Compound; Space group; Case; Theory; Remark; Result
3C-SiC; -; P_C defect, +1 charge state, 1 × 10²⁰ defects per cm³, excluding phonon scattering by free carriers; r²SCAN + T-matrix and Boltzmann transport; this method missed its lab check on dopants that give free carriers; "mode-averaged phonon scattering rate at 2 THz due solely to defect-induced mass disorder 0.031 ns⁻¹; mode-averaged phonon scattering rate at 3 THz due solely to defect-induced mass disorder 0.17 ns⁻¹; mode-averaged phonon scattering rate at 4 THz due solely to defect-induced mass disorder 0.63 ns⁻¹; mode-averaged phonon scattering rate at 6 THz due solely to defect-induced mass disorder 4.9 ns⁻¹; mode-averaged phonon scattering rate at 8 THz due solely to defect-induced mass disorder 26 ns⁻¹; mode-averaged phonon scattering rate at 12 THz due solely to defect-induced mass disorder 16 ns⁻¹"
the aqueous half-reaction [CuI(H2O)4]⁺ + e⁻ ⇌ [CuI(H2O)3] + H2O; -; -; ωB97M-V/SMD//B3LYP-D4 with no outer waters and a literature proton hydration energy; "this method missed its lab check; the method's mean absolute error on like measurements is 0.49 V"; E° vs SHE 0.91 V
a-InGaZnO4 (cooling rate 3 K/ps); -; "Ga atom (bonded to 5 O; to 4 O without the defect; 3.99 Å from the defect) at interstitial H (charge -1; as H on metal; nearest metals In at 1.9 Å, Zn at 1.9 Å, Zn at 2.5 Å, In at 3.2 Å and In at 3.3 Å)"; LAK on r²SCAN geometries; "such values missed their lab check; a learned potential made the glass; usually not the lowest form at this charge; includes a lasting rearrangement of the glass"; ⁷¹Ga quadrupolar coupling constant C_Q 10.8 MHz
a 4-layer stack of WS2 in AbA BcB CaC AbA stacking; -; sites lettered from the bottom, anions in capitals, doped by two symmetric gates, carriers at 300 K, atoms held fixed; rev-vdW-DF2 with spin-orbit coupling; "not checked against measurements; rough if the carriers fill a light pocket"; "EF − EV at p = 3×10¹³ cm⁻² -93 meV; EF − EV at p = 1×10¹³ cm⁻² -23 meV; EF − EV at p = 0.3×10¹³ cm⁻² 20 meV; electron chemical potential referenced to the conduction band minimum (CBM) at n2D = 0.3×10¹³ cm⁻² -50 meV; electron chemical potential referenced to the conduction band minimum (CBM) at n2D = 1×10¹³ cm⁻² -14 meV; electron chemical potential referenced to the conduction band minimum (CBM) at n2D = 3×10¹³ cm⁻² 29 meV"
Ti; P63/mmc; interstitial H at the I2 stacking fault on (0001); DFT (r2SCAN); -; "nearest-neighbour distance of H at the lowest-energy site in the fault 2.085 Å; dNN(H) far from the fault 2.084 Å; relaxation volume far from the fault 1.5 Å³"
reaction Rh(C2H4)(Cp)* → Rh(C2H4)* + (Cp)* on Si-terminated MnP-type RhSi(011) (axes b < a < c); -; -; optB88-vdW//rev-vdW-DF2; "the same calculation in rev-vdW-DF2 missed its lab check; the barrier may be far too high, as the path may not begin at the reactant's lowest pose; DFT didn't follow the whole path"; Ea from the adsorbed reactant 0.47 eV
amorphous InGaZnO_x (In/Ga/Zn molar ratio 1/3/2); -; "In atom (with a share of the trapped electrons; neighbours O at 2.25, 2.30, 2.35, 2.56 and 2.64 Å; nearest metal Zn at 2.84 Å; 3.27 Å from the defect) at interstitial H (charge -1; as a hydroxyl; nearest metals Ga at 2.3 Å, Zn at 2.6 Å, Ga at 2.7 Å, Zn at 2.9 Å and Zn at 3.3 Å)"; r²SCAN ΔSCF; "not checked against measurements; a learned potential made the glass; metals trap two of the electrons, and in HSE06 such forms are almost never as stable as charge +1; without the cell's charged background, about 0.2 eV higher per unit of positive charge"; In 3d core-level shift (CLS) from the mean In binding energy in the pristine film -0.50 eV
calcium- and hafnium-codoped wurtzite AlN, with 12.5% and 12.5% of cation sites occupied, respectively; -; zero stress, one Al36Ca6Hf6N48 SQS supercell, coherent switching path through the planar layered-hexagonal structure; DFT-PBEsol; "the same calculation in r2SCAN+rVV10 missed its lab check; real films switch at far lower fields"; "forward intrinsic coercive field (maximum-slope estimate from the switching path) 16.9 MV/cm; homogeneous-switching coercive field from the path's steepest slope, backward 15.5 MV/cm"
As2Se3; C2/m, No. 12; Sb_Se defect, 4i site, CN = 3 (As), mean d = 2.58 Å; r²SCAN+rVV10; -; "Q_Bader(Sb), q = +3 0.79 e; Q_Bader(Sb), q = +1 0.63 e; Q_Bader(Sb), q = -1 0.27 e"
freestanding (210)-oriented film of rocksalt MgO (Fm-3m, 5 cation layers thick); -; without adsorbed species; r²SCAN+rVV10; "the same calculation in HSE06 missed its lab check; the k-mesh can miss a band edge"; E_vac − E_VBM(bulk) averaged over both surfaces 5.34 eV
YPdSi; Pmmn; r2SCAN structure, axes a < c < b; hybrid DFT (HSE06); -; Sharvin conductance per unit area through the (111) plane 0.337 ×10¹⁵ S/m²
ZrSi; Cmcm, No. 63; Si–vacancy pair on the Zr sublattice; r²SCAN + transition-state theory with r²SCAN vibrations; "this method missed its lab check on diffusion in compounds; a lower path may exist"; log10 of the defect diffusion coefficient along the c axis in cm²/s at 300 °C -26.4
wurtzite ZnO; -; F_i defect, defect charge -1, conc. 1E20 cm-3, w/o free-carrier scattering, directional avg.; HSE06 (partly with r²SCAN force constants) + T-matrix and Boltzmann transport; "the same calculation in r2SCAN missed its lab check on dopants that give free carriers; the defect's scattering is probably a little low"; "κL at 200 K 65.5 W m⁻¹ K⁻¹; κL at 400 K 30.8 W m⁻¹ K⁻¹; κL at 600 K 19.5 W m⁻¹ K⁻¹"
surface dissociation step IrI3* + * → IrI2* + I* on Al/Ir-terminated IrAl(110); -; -; RPBE//rev-vdW-DF2; -; Ea from the adsorbed reactant 0.05 eV
hcp Ru; P63/mmc; interstitial O, in the lowest form on its migration path; DFT-PBEsol; this method missed its lab check; "P_min, lowest principal value of the elastic dipole tensor Pij (P > 0 for expansion) 19.0 eV; intermediate principal elastic dipole component (sign convention: positive = expansive) 19.0 eV; P1 (elastic dipole principal values ordered P1 ≥ P2 ≥ P3, positive for dilatation of the crystal) 32.9 eV"
the gas-phase abstraction Ni(tmeda)Cl2 + H → Ni(CH3N(CH3)CH2CHN(CH3)CH3)Cl2 + H2; -; tmeda: tetramethylethylenediamine; ωB97X-D3(BJ); spin-contaminated; "activation entropy at 298 K and 1 bar relative to the separated reactants on the doublet surface -76.9 J/(mol K); ΔZPVE from the separated reactants to the doublet TS -7.8 kJ/mol"
sixth transition state in the aqueous cleavage of the Si-N bond of Si(NH2)2F-N(SiH3)2 (a cluster model of silicon nitride) by water (helped by H3PO4); -; "3 further explicit waters, etchant at 1 mol/L, associative path; at this point: H transfer"; ωB97M-V/SMD//B3LYP-D4; -; "Wiberg bond index of the Si–N bond to the leaving group 0.53; net atomic charge of the silicon centre from intrinsic atomic orbitals 1.79 e; intrinsic atomic orbital (IAO) charge of the departing nitrogen -1.22 e"
magnesium-doped Hf0.5Zr0.5O2 in the polar Pca2_1 phase, Mg on 3.12% of cation sites with compensating V_O on 1.56% of O sites; -; (001) thin film, -3% epitaxial strain, one Zr16Hf15MgO63 SQS supercell, lowest unconstrained path found for ferroelectric switching of 32 f.u.; DFT (r2SCAN); "not checked against measurements; the path passes a structure below both polar states"; polarization switching barrier 26.5 meV per formula unit
free sheet of graphene; -; one impact of a neutral 35 eV Ar atom, incident perpendicular to a 0 K slab, targeted 0.1 Å from the middle of the widest opening between the top atoms, undeflected path passing 1.32 Å from one top C atom and 1.36 Å from another, depths positive below and negative above the uppermost host atom; r²SCAN molecular dynamics; one trajectory, not a mean; "kinetic energy of the projectile at t = 62.7 fs 1.43 eV; kinetic energy of the projectile at t = 85.6 fs 1.52 eV; kinetic energy of the projectile at t = 108.9 fs 1.54 eV"
a Si dangling bond (backed by two O and one Si) near the interface of SiO2 on Si0.75Ge0.25(110) strained to Si; -; 1.4 Å into the amorphous SiO2 from interface 1, total charge 0, reaction: Si• + H2 → Si-H + H; r²SCAN+rVV10; "one path at one site in one model; the released atom ends up bonded, not free; the same calculation in HSE06 missed its lab check"; "EIS − E(DB⁰) − E(H2, gas) -0.01 eV; apparent reaction barrier measured from the isolated neutral dangling bond and gaseous H2 0.84 eV; final-state energy, EFS, with the bare neutral dangling bond and H2 in the gas phase as the energy zero 0.01 eV; reaction energy ΔEr with non-interacting reactants and non-interacting products 0.83 eV"
IrYSi3; I4mm, No. 107; r²SCAN geometry; DFT-PBEsol; -; average Fermi velocity 6.57 ×10⁵ m/s
silicon-germanium bond oxidation reaction between HO2⁻(aq) and Si(OSiH3)(GeH3)2-GeH3 (cluster representation of SiGe with its native oxide on top); -; 3 additional explicit water molecules, 1 M etchant, stepwise oxidation; r²SCAN-D4/SMD//B3LYP-D4; "this method missed its lab check; no saddle was found, so a constrained structure stands in for it; in ωB97M-V/SMD it lies below a neighboring minimum, so is no barrier from that side"; ΔG of TS1 for Si-O bond formation at 25 °C with respect to the separate reactants 24.7 kJ/mol
hydroxylated α-Al2O3(0001), with 15.3 bridging OH per nm²; -; "surface Al atom (bonded to 5 O; 1.4 Å below the adsorbate-free surface's top heavy atom) beside intact adsorbed SnF4, coverage 0.73 per nm²"; PBEsol ΔSCF on r²SCAN+rVV10 geometries; "its lab check passed, but had no case like this; at best metastable, as a reacted form is lower; a bond of the surface opens"; EB(Al 2p3/2) − EB(substrate Al 2p3/2) 0.46 eV
Si(100)-(2×1):H with H–Si–Si–H dimers; -; adsorbed product of the step Si-H* + RuCp2 → Si-Ru(C5H5)* + CpH, adsorbed at a surface density of 0.85 × 10¹⁴ per cm²; r²SCAN on r²SCAN+rVV10 geometries; the product may have lower forms; vacuum level with the adsorbate relative to that of the adsorbate-free surface -0.67 eV